Computed values

Zr3Ru2Sn3 (#189) by BLYP -> density of states within about 0.4 eV of the Fermi energy 0.488 states/eV per atom
Ta2Se (#129), Cd at the Ta position (13-fold site), 1 of 16 replaced by optPBE-vdW -> density of states within about 0.4 eV of the Fermi energy 0.482 states/eV per atom
Ag15In4Bi (#123) by LDA (remark: doubtful) -> density of states within about 0.4 eV of the Fermi energy 0.318 states/eV per atom
Mo5Al (#12) by HSE06 -> density of states within about 0.4 eV of the Fermi energy 0.441 states/eV per atom, G_VRH 120.1 GPa, aggregate Young's modulus Y (VRH) 309.6 GPa, Poisson's ratio from the Hill-averaged bulk and shear moduli 0.289, longitudinal wave velocity of the polycrystalline aggregate 6.643 km s⁻¹, polycrystalline transverse sound velocity 3.617 km s⁻¹
MnNb2Ge (#40) by HSEsol (remark: doubtful: a missing or small moment may come from starting with too little spin, or none) -> density of states within about 0.4 eV of the Fermi energy 0.389 states/eV per atom, mixing enthalpy with respect to Pm-3n Mn3Ge and Pm-3n Nb3Ge 351.1 meV atom⁻¹
SrRhGe2Si (#107) by r2SCAN -> density of states within about 0.4 eV of the Fermi energy 0.356 states/eV per atom
Ti6Bi2N (#164), neutral interstitial H atom, supercell size: 27 atoms by LDA -> density of states within about 0.4 eV of the Fermi energy 0.984 states/eV per atom
WC-type NbN (#187), Au at the Nb position, 1 of 27 replaced by r²SCAN+SOC (remark: doubtful: the average over energy may be far from the value at the Fermi level itself, and can even change the other way) -> density of states within about 0.4 eV of the Fermi energy 0.116 states/eV per atom